First-principles data

DFT (r2SCAN) run on cubic tungsten (No. 229), W-site Y at the energy barrier top for 1/2[1-11] shear on (110) finished: QTAIM charge of Y in the site adjacent to the fault plane = 1.31 e, d_min(Y–X) at the site nearest the fault plane, X = any neighboring atom = 2.824 Å, Bader charge on Y in the bulk-like region far from the fault = 1.28 e, shortest interatomic distance to Y at a site far from the fault = 2.813 Å, V_rel (far from the fault) = 6.9 Å^3
r²SCAN+rVV10 run on clean Si(100) p(2×2) with asymmetric dimers, etch step CCl4(g) → CCl (on 3 Si) + 3 Cl (each on 1 Si), with the surface's Si-Si parted (CCl4 breaking its C-Cl bond), periodic surface cell, 1.18 nm² in area (remark: not checked against measurements) finished: activation barrier relative to the initial state = 0.00 eV, ΔETS (relative to the separated reactants) = -0.54 eV, reverse activation energy = 5.69 eV, overall barrier (largest rise from any state to a later one) = 0.00 eV